{"formula": "CoDy₂Ge₂ (201̄) surface", "sg": "C2/m", "case": "terminated by Dy over DyGe", "xc": "r2SCAN", "tensile surface stress averaged over directions [N/m]": 1.2}
{"formula": "ThCr2Si2-type PrNi2As2", "sg": "I4/mmm", "case": "(101) surface, ending in As over Ni", "xc": "r2SCAN", "tensile surface stress averaged over directions [N/m]": 1.7}
{"formula": "In₁₁Ni₆La₅ (100) surface", "sg": "Cmmm", "case": "terminated by In over 2 La", "xc": "r2SCAN", "tensile surface stress averaged over directions [N/m]": 2.0}
{"formula": "NiSi", "sg": "Pmmn", "case": "(110) surface, ending in NiSi over NiSi", "xc": "r2SCAN", "tensile surface stress averaged over directions [N/m]": 4.1}
{"formula": "GaIrCa₄ (111̄) surface", "sg": "C2/c", "case": "terminated by Ca over Ca and Ir", "xc": "r2SCAN", "tensile surface stress averaged over directions [N/m]": -0.4}
{"formula": "Os₂Ba₆ON₆ (0001) surface", "sg": "R3̄", "case": "terminated by Ba₃OsN₃ over O", "xc": "r2SCAN", "tensile surface stress averaged over directions [N/m]": 0.5}
{"formula": "Ca2Hf3O8", "sg": "C2/m", "case": "(100) surface, ending in Ca over 4 O", "xc": "r2SCAN", "tensile surface stress averaged over directions [N/m]": -1.4}
{"formula": "sulvanite NbCu₃Se₄ (110) surface", "case": "terminated by half a plane of Cu₂Se₂ over CuNbSe₂", "xc": "r2SCAN", "tensile surface stress averaged over directions [N/m]": 0.1}
{"formula": "β-FeTiH (100) surface", "sg": "Pmma", "case": "terminated by half a plane of H over TiFe", "xc": "r2SCAN", "tensile surface stress averaged over directions [N/m]": 1.7}
{"formula": "Y2Rh2In3", "sg": "C2/m", "case": "(010) surface, ending in Y2Rh2In3 over Y2Rh2In3", "xc": "r2SCAN", "tensile surface stress averaged over directions [N/m]": 1.6}
{"formula": "PdAgF₅ (001) surface", "sg": "Immm", "case": "terminated by F over AgPdF₃", "xc": "r2SCAN", "tensile surface stress averaged over directions [N/m]": 0.9}
{"formula": "full-Heusler SnZrCo₂ (111) surface", "case": "terminated by half a plane of Zr over Co", "xc": "r2SCAN", "tensile surface stress averaged over directions [N/m]": 1.0}
{"formula": "AuCuHf₂ (100) surface", "sg": "P4mm", "case": "terminated by half a plane of HfCu over HfAu", "xc": "r2SCAN", "tensile surface stress averaged over directions [N/m]": 2.3}
{"formula": "Fe₅B₂ (001) surface", "sg": "Cmmm", "case": "terminated by half a plane of Fe over Fe₂B₂", "xc": "r2SCAN", "tensile surface stress averaged over directions [N/m]": 0.8}
{"formula": "ReBa₂O₅ (101) surface", "sg": "Pnma", "case": "terminated by 2 O over Ba", "xc": "r2SCAN", "tensile surface stress averaged over directions [N/m]": 0.6}
{"formula": "TaTe₂ (101) surface", "sg": "C2/m", "case": "terminated by Te over Te, Ta, Te and Ta", "xc": "r2SCAN+rVV10", "tensile surface stress averaged over directions [N/m]": 0.4}
{"formula": "Cu₄Zr₃Si₄ (100) surface", "sg": "Immm", "case": "terminated by Cu4Zr3Si4 over Cu4Zr3Si4", "xc": "r2SCAN", "tensile surface stress averaged over directions [N/m]": 2.0}
{"formula": "YSc4O", "sg": "Cmcm", "case": "(021) surface, ending in Sc over Sc and ScO", "xc": "r2SCAN", "tensile surface stress averaged over directions [N/m]": 1.0}
{"formula": "rhombohedral perovskite CsGeBr₃ (112̄0) surface", "case": "terminated by Br over CsGeBr", "xc": "r2SCAN+rVV10", "tensile surface stress averaged over directions [N/m]": 0.1}
{"formula": "Y₃SeO₇ (101) surface", "sg": "C222₁", "case": "terminated by Y (out of Y₂Se) over YSe (out of Y₂Se), Y, O, O and O", "xc": "r2SCAN", "tensile surface stress averaged over directions [N/m]": 0.7}
{"formula": "MoCu₂O₄ (001) surface", "sg": "Fddd", "case": "terminated by Cu over 2 O", "xc": "r2SCAN", "tensile surface stress averaged over directions [N/m]": 0.2}
{"formula": "BaSr2SnO", "sg": "P4/mmm", "case": "(100) surface, ending in half a plane of BaSrO over SrSn", "xc": "r2SCAN+rVV10", "tensile surface stress averaged over directions [N/m]": 0.7}
{"formula": "CoCu₂YBa₂O₇ (011) surface", "sg": "Pmmm", "case": "terminated by half a plane of O over CuO", "xc": "r2SCAN", "tensile surface stress averaged over directions [N/m]": 0.7}
{"formula": "MgSnF4", "sg": "P-1", "case": "(111) surface, ending in SnF over F", "xc": "r2SCAN", "tensile surface stress averaged over directions [N/m]": 0.5}